Computed values

W3Pt (Pm-3n), +1% biaxial strain in the (001) plane | PET-OMAD-S (machine-learned potential) | elastic strain energy 5.830 meV/atom | avg. in-plane stress (+ = tension) 5.921 GPa
Fe3Co4Pd (Pm), +0.75% biaxial strain in the (001) plane | EAM (force field) | elastic strain energy 0.532 meV/atom | avg. in-plane stress (+ = tension) 0.981 GPa
MgCd$_{6}$S$_{7}$ (R3m, no. 160), biaxially strained by +1.5% in the (0001) plane | PET-OMat-S (machine-learned potential) | elastic strain energy 3.352 meV/atom | avg. in-plane stress (+ = tension) 1.356 GPa
SrMgAg$_{2}$In$_{2}$ (P$\bar{3}$m1, no. 164), biaxially strained by +1% in the (0001) plane | DFT (PBEsol) (remark: doubtful) | elastic strain energy 1.973 meV/atom
Co10NiPtAl4 (Imm2), -3% uniaxial strain along [100] | EAM (force field) | elastic strain energy 3.810 meV/atom | uniaxial stress σ (positive in tension) -3.471 GPa
YAlGeO$_{5}$ (Pbam, no. 55), shear strain of +1.12% between the [100] and [001] directions | DFT (r2SCAN) | elastic strain energy 0.475 meV/atom | shear stress τ 1.271 GPa
MgZnSSe (Pm), +1.6% biaxial strain in the (001) plane | DFT-LDA | elastic strain energy 3.919 meV/atom | avg. in-plane stress (+ = tension) 1.852 GPa
NbV$_{5}$ (P$\bar{3}$m1, no. 164), +2% axial strain along [0001] at fixed cross-section | MACE-MPA-0 (machine-learned potential) | elastic strain energy 3.259 meV/atom | uniaxial stress σ (positive in tension) 3.625 GPa
HfTi$_{3}$C$_{2}$N$_{2}$ (Pmmm, no. 47), biaxially strained by -1% in the (001) plane | GFN1-xTB (tight binding) | elastic strain energy 2.308 meV/atom | avg. in-plane stress (+ = tension) -4.317 GPa
La$_{2}$CoNiCu$_{2}$Si$_{4}$ (P4mm, no. 99), biaxially strained by -1.5% in the (110) plane | DFT (PBEsol) | elastic strain energy 4.603 meV/atom | avg. in-plane stress (+ = tension) -3.074 GPa
In$_{2}$Al$_{5}$As$_{6}$Sb (R3m, no. 160), +0.75% [1$\bar{1}$00] uniaxial strain | DFT (r2SCAN) | elastic strain energy 0.429 meV/atom | uniaxial stress σ (positive in tension) 0.738 GPa
TiNi$_{4}$Al$_{5}$ (P4/mmm, no. 123), biaxially strained by -2% in the (001) plane | SevenNet-0 (machine-learned potential) | elastic strain energy 3.196 meV/atom | avg. in-plane stress (+ = tension) -2.026 GPa
BaS (P63/mmc), +2.25% shear strain between [0001] and [11-20] | DFT (PBEsol) | elastic strain energy 1.320 meV/atom | shear stress τ 0.599 GPa
Sn (Cmcm), +3% biaxial strain in the (001) plane | GFN1-xTB (tight binding) | elastic strain energy 15.38 meV/atom | avg. in-plane stress (+ = tension) 2.152 GPa
Ti$_{3}$Sn (Pm$\bar{3}$m, no. 221), biaxially strained by -0.8% in the (001) plane | DFT-LDA | elastic strain energy 0.152 meV/atom | avg. in-plane stress (+ = tension) -0.197 GPa
ordered LaP$_{0.8}$Sb$_{0.2}$ (C2/m, no. 12), biaxially strained by -0.5% in the (001) plane | DFT (PBEsol) | elastic strain energy 0.669 meV/atom | avg. in-plane stress (+ = tension) -0.703 GPa